DFT results

At the r2SCAN+rVV10 level, Ba3HfTa4O15 [P4/mbm] shows a shear modulus of 103 GPa and a Young's modulus of 260 GPa.
According to r2SCAN, H in an interstitial position in Y$_2$Ni$_2$Cu$_{15}$ [R$\bar{3}$m, no. 166] has a binding energy of one added H atom of 0.07 eV, a volume that one added H atom takes up of 2.1 Å³ and a change of the cell's net moment with one H atom added of 0.00 μB.
At the r2SCAN+U level, CaY$_7$Cr$_8$Te$_8$O$_{48}$ [P$\bar{1}$, no. 2] (remark: the magnetic order is undecided) shows a net magnetic moment of 0.2 μB/atom.
According to r2SCAN+rVV10, Zr$_9$Cu$_2$Bi$_6$ [P312, no. 149] (no spin) has a formation energy of -0.5 eV/atom.
At the r2SCAN level, a neutral Sn vacancy in Ru2Sn3 [I-42m] shows a change of the net moment by a vacancy of 0.00 μB.
At the r2SCAN level, Ca3Mg2Cu2P4 [P-3m1] shows a net magnetic moment of 0.0 μB/atom.
According to r2SCAN+rVV10, YInSe$_2$ [R$\bar{3}$m, no. 166] has a net magnetic moment of 0.0 μB/atom.
At the r2SCAN level, CaNiSi$_3$ [Cmmm, no. 65] shows a density of 3.65 g/cm³, an energy above competing phases of 12 meV/atom, a cohesive energy of 4.64 eV/atom and a states at Fermi level of 0.28 per eV per atom.
According to r2SCAN, Rb2NaSbSe4 [I-42m] has an electronic permittivity by r2SCAN of 4.51.
At the r2SCAN level, the (111) facet of half-Heusler titanium cobalt antimonide [F$\bar{4}$3m, no. 216] (no spin) (remark: may be polar) shows a surface energy of 2.0 J/m2.
At the RPBE level, the (2$\bar{1}$$\bar{1}$3) facet of Chevrel-phase Mo$_3$Te$_4$ shows a work function of 5.0 eV.
According to r2SCAN, PuAl$_4$ [Imma, no. 74] has a volume of 19 Å³/atom.